DFT results

crystal & space group & system & functional & result \\
\hline
orthorhombic Ni8Ge3Si & Pmm2, no. 25 & +1.5% uniaxial strain along [010] & DFT (LDA) & density of states within about 0.4 eV of the Fermi level 0.561 states/eV per atom \\
LaRu4P12 & Im-3 & -0.5% uniaxial strain along [001] & DFT-PBEsol & volume 15.2 Å³ per atom \\